Calculated properties

Crystal; Space group; Theory; Remark; Average DOS within approximately ±0.4 eV of the Fermi level [states/eV per atom]
W2Nb2Se3STe4; P3m1; r²SCAN+rVV10+SOC; doubtful: the average over energy may be far from the value at the Fermi level itself, and can even change the other way; 0.428